supported 5-atom Al cluster on hydroxylated m-HfO₂(-111) bearing 2.3 terminal and 2.3 bridging OH groups per square nanometre, minimum-energy piled-up or vertical arrangement by r²SCAN+rVV10 => shortest Al-Al distance within the cluster 2.46 Å, shortest distance to a surface O atom 1.83 Å, net Bader charge on the cluster 2.22 e, net Hirshfeld spin moment on the cluster 0.6 μB, adhesion energy against the free cluster frozen in this shape (positive if bound) 6.56 eV